[DFT-PBEsol] Ba2HfPbO6 (P4/mmm) (remark: doubtful: it includes the strain energy of another functional's geometry): energy of formation = -2.65 eV/atom
[LDA (VWN)+SOC] LaIrIn5 (P4/mmm), +0.8% biaxial strain parallel to (001): density of states within about 0.2 eV of the Fermi level = 0.343 states/eV per atom